Calculations on CaCdAsI [Pmm2] (keeping the CaZnAsI lattice) with PBE+SOC yield a calculated minimum direct band gap of 1.240 eV.
Calculations on AgBiNb2O6 [Pmm2] (keeping the AuBiNb2O6 lattice) with PBEsol yield a calculated minimum direct band gap of 0.311 eV.
Calculations on InAlS3 [P63/mmc] (at 6 gigapascals) with PBE yield a calculated minimum direct band gap of 1.508 eV.
Calculations on Hf3SiO8 [Immm] (ε_[010] = +0.8%, uniaxial) with HSE06@PBE yield a calculated minimum direct band gap of 4.635 eV.